Computed values

According to r²SCAN+rVV10, Bi2 Cs1 Mg2 Rb1 (space group P4mm) has an energy of formation of -0.63 eV per atom.